Q: What does B2GP-PLYP-D3(BJ)//ωB97X-D3(BJ) give for gaseous SiCl3(NHMe) (name: trichloro(methylamino)silane) (remark: not checked against measurements)?
A: The vertical ionization energy is 9.81 eV, the adiabatic ionization energy is 9.16 eV, the adiabatic electron affinity is 0.25 eV and the anion vertical detachment energy is 2.47 eV.